LaY2IrN (space group Cmcm) by r2SCAN meta-GGA → formation energy -1.03 eV per atom
Ni12Zn9Sn2Ge (space group Cm) by r2SCAN meta-GGA → formation energy -0.20 eV per atom
Pb2Ti3O8 (space group C2/m) by r2SCAN+rVV10 → formation energy -2.74 eV per atom
Si4Se (space group Cmcm) by r2SCAN+rVV10 → formation energy -0.11 eV per atom